Cu4V2O7 (space group C2221) by PBE+U => average volume per atom 14.2 Å^3/atom